Computed values

monoclinic CsPrPdO<sub>3</sub> [C2/m] by HSE → formation enthalpy -1.96 eV per atom
tetragonal Al<sub>2</sub>CS [I-42d] by r²SCAN+rVV10 → mass per unit volume 2.69 g/cm^3, cohesive energy of the solid 5.29 eV per atom
tetragonal LiHf<sub>4</sub>Ta<sub>14</sub>Re<sub>16</sub>Bi<sub>4</sub> [P4/mmm] by r²SCAN → formation enthalpy -0.43 eV per atom
(001) monoclinic Cs<sub>2</sub>Cu<sub>2</sub>TiSnO<sub>6</sub> surface [P2<sub>1</sub>/m] by r²SCAN+rVV10 → VBM depth below vacuum (semi-local functional) 3.02 eV, E<sub>vac</sub> − E<sub>CBM</sub> (semilocal DFT) 1.56 eV
trigonal La<sub>7</sub>Ti<sub>8</sub>Sb<sub>8</sub>O<sub>45</sub>(BO<sub>3</sub>) [P3] by HSE → mass per unit volume 5.29 g/cm^3, energy relative to competing phases 39 meV atom⁻¹
monoclinic Ti<sub>7</sub>SnO<sub>16</sub> [P2<sub>1</sub>/m] by r²SCAN → mass per unit volume 4.19 g/cm^3, energy relative to competing phases 21 meV atom⁻¹, cohesive energy of the solid 6.52 eV per atom
tetragonal NaCaMgZrCo<sub>3</sub>Si<sub>3</sub> [P4/nmm] by r²SCAN+rVV10 → volume 17.9 Å^3/atom
orthorhombic LuAlTe<sub>3</sub> [Cmc2<sub>1</sub>], carriers: electrons by HSE → effective mass m* of electrons along the axis of smallest mass from the HSE06 hybrid functional 0.17 m_e, effective mass m* of electrons along the axis of largest mass from the HSE06 hybrid functional 28.3 m_e, assured conduction-band density of states effective mass at the HSE06 level 0.97 m_e, n-type Fermi surface complexity factor N<sub>v</sub>*K* from HSE06 3.5, assured n-type complexity factor calculated with the HSE06 hybrid functional 3.5, min[E<sub>CB2</sub>(k) − E<sub>CB1</sub>(k)] for k near the CBM (HSE06) 0.29 eV